Simulation summary

Q: What does HSE06 on r2SCAN geometries give for an In atom (bonded to 5 O; 3.80 Å from the defect) at interstitial H (charge +1; as a hydroxyl; nearest metals In at 2.4 Å, In at 2.6 Å, Zn at 2.8 Å, In at 2.8 Å and In at 2.8 Å) in amorphous In-Zn oxide (In:Zn = 5:1) (remark: such values missed their lab check, which had only other elements; a learned potential made the glass)?
A: The quadrupole coupling C_Q of ¹¹⁵In is -208 MHz.